First-principles data

When a subsurface O interstitial in Ti5Si3(0001) (Si/Ti termination) (oxygen overlayer of 4.2 atoms/nm² (2 per cell), most loosely bound atom at its most stable interstitial site 2.15–4.3 Å deep, others left adsorbed) is calculated with r²SCAN+rVV10 on rescaled rev-vdW-DF2 geometries (remark: the same calculation in rev-vdW-DF2 missed its lab check on pure metals; the slab may have a lower magnetic state; run without spin, though it may be magnetic), the relative energy (on-surface oxygen taken as zero) is -2.41 eV.
When interstitial oxygen just below the ruthenium (10-11) surface (O coverage 15.1 atoms/nm² (10 per cell), most weakly bound atom at its most stable subsurface site within 2.15 Å of the surface, the rest staying adsorbed) is calculated with r²SCAN+rVV10 on rescaled rev-vdW-DF2 geometries (remark: the same calculation in rev-vdW-DF2 missed its lab check on pure metals), the relative energy (on-surface oxygen taken as zero) is 0.80 eV.
We ran rev-vdW-DF2 on interstitial oxygen just below the platinum (111) surface (O coverage 4.2 atoms/nm² (2 per cell), most weakly bound atom at its most stable subsurface site within 2.15 Å of the surface, the rest staying adsorbed) (remark: this method missed its lab check on pure metals) and found that its relative energy (on-surface oxygen taken as zero) is 1.39 eV.
We ran RPBE on rescaled rev-vdW-DF2 geometries on subsurface O_i in NiAl(100) (Al termination) (O coverage 10.6 atoms/nm² (7 per cell), most weakly bound atom at its most stable subsurface site within 2.15 Å of the surface, the rest staying adsorbed) (remark: the same calculation in rev-vdW-DF2 missed its lab check on pure metals; the layer reconstructs the surface, and other reconstructions may be lower; a whole plane shifted sideways, so it may depend on the slab's size; metastable, as a structure with a displaced host atom lies lower; reference state: metastable, as a structure with a displaced host atom lies lower) and found that its relative energy (on-surface oxygen taken as zero) is 1.53 eV.